compound  space group  functional  electric field gradient (EFG) V_zz at tantalum nuclei [×10²¹ V/m²]  asymmetry parameter of the electric field gradient at Ta  unsigned quadrupole coupling constant (QCC) of Ta [MHz]  frequency of the uppermost Ta NQR line [MHz]  electric field gradient (EFG) V_zz at molybdenum nuclei [×10²¹ V/m²]  asymmetry parameter of the electric field gradient at Mo
PtRhMoTa  Pmmm  DFT (r2SCAN)  2.75  0.77  211  42.3  2.92  0.24